- AgNCO in R-3, chromium on the silver site (Cr_Ag), on 1 of 6 sublattice sites: TASK net spin moment of the cell 5.001 μB, largest spin moment on one atom 4.271 μB
- HgCd2SSe2 in P3m1, antimony on the selenium site (Sb_Se) (next to 1 Cd and 3 Hg), on 1 of 8 sublattice sites: GAM (remark: doubtful: the moment doesn't fit the electron count, so bands are partly filled on this k-mesh) net spin moment of the cell 0.666 μB, largest spin moment on one atom 0.124 μB
- CsNiC2N2Br in I4/mmm, neutral Ni-on-Br antisite, 28-atom cell: r2SCAN+rVV10 net spin moment of the cell 5 μB, largest spin moment on one atom 1.619 μB
- Co3In2O8 in C2/m, neutral In interstitial, 26-atom cell: HSE12s (remark: doubtful: a label or description may not fit the structure that was computed) net spin moment of the cell 3 μB, largest spin moment on one atom 1.870 μB
- GaInCdO4 in Cm, neutral cadmium vacancy (V_Cd), 28-atom simulation cell: r²SCAN net spin moment of the cell 2 μB, largest spin moment on one atom 0.372 μB
- MgAs2O6 in P-31m, neutral arsenic vacancy (V_As), 27-atom simulation cell: GAM net spin moment of the cell 5 μB, largest spin moment on one atom 0.618 μB
- tialite (TiAl2O5), tungsten on the titanium site (W_Ti), on 1 of 6 sublattice sites: LDA net spin moment of the cell 1.962 μB, largest spin moment on one atom 1.170 μB
- BiBaBO4 in C2/m, neutral bismuth vacancy (V_Bi), 42-atom simulation cell: TASK net spin moment of the cell 1.001 μB, largest spin moment on one atom 0.373 μB
- Rb3OI in P6_3/mmc, sulfur on the iodine site (S_I), on 1 of 6 sublattice sites: r²SCAN net spin moment of the cell 1 μB, largest spin moment on one atom 0.183 μB
- SnIn2MgO6 in R3, neutral magnesium-on-indium antisite defect (Mg_In) (site 2 of 2), 40-atom simulation cell: PBEsol+D3(BJ) (remark: doubtful: the moment doesn't fit the electron count, so bands are partly filled on this k-mesh) net spin moment of the cell 0.792 μB, largest spin moment on one atom 0.068 μB
- CuBa2Si2O7 in P-42_1m, antimony on the silicon site (Sb_Si), on 1 of 8 sublattice sites: r²SCAN net spin moment of the cell 3 μB, largest spin moment on one atom 0.631 μB
- AlSeAt in C2/m, neutral At vacancy, 36-atom cell: LDA net spin moment of the cell 1 μB, largest spin moment on one atom 0.700 μB
- AlCoV2 in I4/mmm, neutral vanadium vacancy (Vac_V) (next to 5 Al, 4 Co and 5 V), 32-atom simulation cell: EV93 (remark: doubtful) net spin moment of the cell 4.914 μB
- ScYGe2O7 in C2, neutral germanium vacancy (V_Ge), 33-atom simulation cell: optPBE-vdW net spin moment of the cell 4 μB, largest spin moment on one atom 0.785 μB
- In3P2O8 in I-43d, silicon on the phosphorus site (Si_P), on 1 of 8 sublattice sites: LDA (remark: doubtful) net spin moment of the cell 0.376 μB, largest spin moment on one atom 0.013 μB
- GaZnNO in Pmc2_1, neutral zinc-on-gallium antisite defect (Zn_Ga), 32-atom simulation cell: BEEF-vdW net spin moment of the cell 0.907 μB, largest spin moment on one atom 0.135 μB
- Lu2Si2O7 in C2/m, molybdenum on the silicon site (Mo_Si), on 1 of 6 sublattice sites: PBEsol net spin moment of the cell 2 μB, largest spin moment on one atom 1.011 μB
- LiRb2AsO4 in P2_1, strontium on the rubidium site (Sr_Rb) (7-fold site), on 1 of 8 sublattice sites: r²SCAN net spin moment of the cell 1 μB, largest spin moment on one atom 0.249 μB
- rhombohedral double perovskite TaBiBa2O6, lead on the bismuth site (Pb_Bi), on 1 of 4 sublattice sites: PBEsol (remark: doubtful) net spin moment of the cell 0.407 μB, largest spin moment on one atom 0.064 μB
- MnZrSr2O6 in Fm-3m, nitrogen on the oxygen site (N_O), on 1 of 24 sublattice sites: PBEsol (remark: not the ground state) net spin moment of the cell 11 μB, largest spin moment on one atom 2.455 μB
- wurtzite MgSe in P6_3mc, phosphorus on the selenium site (P_Se), on 1 of 24 sublattice sites: r2SCAN+rVV10 net spin moment of the cell 1 μB, largest spin moment on one atom 0.459 μB
- Zn7HgS4Te4 in P3m1, phosphorus on the tellurium site (P_Te) (site 4 of 4), on 1 of 12 sublattice sites: MS-B86bl (remark: doubtful) net spin moment of the cell 0.311 μB, largest spin moment on one atom 0.051 μB
- Ag3FeC6N6 in P-31m, phosphorus on the carbon site (P_C), on 1 of 12 sublattice sites: HSE06 net spin moment of the cell 1 μB, largest spin moment on one atom 0.982 μB
- TiSiO4 in F-43m, Al substituting for Ti, 1 in 4: WC net spin moment of the cell 0.979 μB, largest spin moment on one atom 0.077 μB
- AsNbO4 in Pc, phosphorus on the oxygen site (P_O) (site 3 of 4), on 1 of 16 sublattice sites: optB88-vdW net spin moment of the cell 1 μB, largest spin moment on one atom 0.654 μB
- Al2InP3 in P3m1, neutral aluminum vacancy (V_Al) (site 2 of 4), 48-atom simulation cell: r²SCAN (remark: doubtful: the moment doesn't fit the electron count, so bands are partly filled on this k-mesh) net spin moment of the cell 1.667 μB, largest spin moment on one atom 0.297 μB
- Zn3Pd2Ti in P4mm, lithium on the zinc site (Li_Zn) (next to 5 Pd, 1 Ti and 8 Zn), on 1 of 12 sublattice sites: HISS (remark: doubtful) net spin moment of the cell 4.235 μB
- VCaF4 in I4_1md, bromine on the fluorine site (Br_F) (next to 1 Ca and 2 V), on 1 of 16 sublattice sites: LDA+U net spin moment of the cell 12 μB, largest spin moment on one atom 2.646 μB
- VHfS2Se2, neutral sulfur vacancy (Vac_S) (next to 1 Hf and 2 V) in a sheet, 36-atom simulation cell: HSE12 net spin moment of the cell 8 μB, largest spin moment on one atom 1.550 μB
- ZnCu2GeTe4 in I-4, cobalt on the germanium site (Co_Ge), on 1 of 4 sublattice sites: r2SCAN+rVV10 (remark: doubtful: the moment doesn't fit the electron count, so bands are partly filled on this k-mesh) net spin moment of the cell 1.712 μB, largest spin moment on one atom 2.075 μB
- SrBaGeSe4 in P2_1/m, bismuth on the germanium site (Bi_Ge), on 1 of 4 sublattice sites: r²SCAN net spin moment of the cell 1 μB, largest spin moment on one atom 0.207 μB
- GaBaNaF6 in P312, neutral copper interstitial (Cu_i), 27-atom simulation cell: r²SCAN net spin moment of the cell 1 μB, largest spin moment on one atom 0.462 μB